Simulation summary

1. orthorhombic CdMgSTe [Pmm2], under biaxial strain of -2.25% in the (100) plane, other dimensions fixed: r2SCAN (remark: without LO-TO splitting) highest phonon wavenumber at q = 0 (without LO–TO splitting) 352 cm⁻¹
2. tetragonal WRu4Al3 [I4/mmm], uniaxial [100] strain of -2.25%: HSE06 (remark: without LO-TO splitting) highest phonon wavenumber at q = 0 (without LO–TO splitting) 384 cm⁻¹